First-principles data

| Compound | System | Method | Remark | Result |
|---|---|---|---|---|
| bare cubic TaN(100), distorted | C atom (bonded to 3 H and N; C-N 1.45 Å) of intact adsorbed Sn(NMe2)4, coverage 0.65 per nm² | RPBE ΔSCF on r²SCAN+rVV10 geometries | its lab check passed, but had no case like this; the thin slab distorts; the surface is metastable, as it has a lower form; the slab is probably too thin, so it may be 0.4 eV off; at best metastable, as a reacted form is lower; the hole is probably overscreened in this small cell; a charge-transfer final state, so the main line may lie higher | C 1s core-level binding energy (CLBE, Fermi-level reference, aligned to one measured peak) 286.53 eV |
| bare monoclinic HfO2(001) | C atom (bonded to O and Mo, and to O of the surface) of intact adsorbed Mo(CO)6, coverage 0.95 per nm² | HSE06 ΔSCF on r²SCAN+rVV10 geometries | its lab check passed, but had no case like this; the surface is metastable, as it has a lower form; a bond of the surface opens | C 1s binding energy (referenced to the vacuum level of the adsorbate-free surface, calibrated to one measured line) 292.89 eV |